Simulation summary

| Compound | System | Functional | Remark | Calculated mean energy of the majority-spin in-gap impurity band above the valence band maximum [eV] | Calculated lower edge of the majority-spin in-gap impurity band relative to the VBM [eV] | Calculated majority-spin in-gap impurity band maximum above the valence band edge [eV] | Occupation of the spin-up (majority) impurity band in the bandgap [%] | Fraction of the majority-spin in-gap impurity band localized on Br [%] | Proportion of the impurity-induced majority-spin gap states on the bromine atom's nearest neighbours [%] |
|---|---|---|---|---|---|---|---|---|---|
| MoS2 (2H polytype, P63/mmc) containing 5.8×10²⁰ Br atoms per cm³ on 1.56% of its S lattice sites | bulk, supercell with neutral dopants, fixed undoped r2SCAN+rVV10 lattice, Wyckoff site symmetry m, spin-orbit coupling omitted | LAK on r2SCAN+rVV10 geometries | not checked against measurements; another form is close in energy, and other methods may prefer it | 0.67 | 0.62 | 0.72 | 100 | 10 | 61 |